Task: estimate the ωB97M-V/SMD//B3LYP-D4 result for the aqueous cleavage of the Si-N bond of Si(NH2)F2-NH2 (a cluster model of silicon nitride) by acid hydrolysis with H3O⁺ (3 further explicit waters, etchant at 1 mol/L, a second alternative to the lowest path found, associative path) (remark: this method missed its lab check; ωB97M-V's Si-N barriers are far below those from measured etch rates).
Answer: maximum Gibbs energy rise from the reactants or any minimum to a later transition state at 25 °C 70.8 kJ mol⁻¹

Task: estimate the r2SCAN ΔSCF result for F on O's site next to a vacancy of Si in α-quartz SiO2 [P3221] (charge -3, atom: O with 1 Si at 1.54 Å, 1.8 Å from the defect) (remark: such values missed their lab check).
Answer: final-state contribution to the O 1s core-level shift relative to the perfect crystal -0.58 eV

Q: What does DFT (PBEsol) give for Mn on Co's site next to a vacancy of Co in hcp Co [P63/mmc] (in the lowest form on its migration path) (remark: a rival form or path lies close; a doubtful electronic state; the same calculation in RPBE missed its lab check)?
A: The relaxation volume is -4.0 Å³.

Task: estimate the r2SCAN+rVV10 result for the band of the antisymmetric Hf-N stretch of N bonded to two C and Hf (mixed with the rock of CH3 bonded to N; one mode per cell) at the reacting site after the step N-H* + Hf(NMe2)4 → N-Hf(NMe2)3* + HNMe2 on AlN(10-10), with one NH2 on each top Al and one H on each top N (0.9 nm² cell) (remark: not checked against measurements; noisy force constants; the product may have lower forms; less sure, as it couples to atoms that were held).
Answer: out-of-plane IR intensity per cell 1.5 km/mol